First-principles data

When a-ZrO2/a-Al2O3 interface with a nearby oxygen vacancy (z = 0.1 Å into amorphous Al2O3, with z = 0 at interface 1) is calculated with TASK (remark: one site in one model; the defect moves or rebonds away from this site; a lower structure may be missing; the same calculation in HSE06 missed its lab check), the trap energy E_T − E_V for the +2/+1 transition, with respect to the a-ZrO2 valence band is 4.01 eV.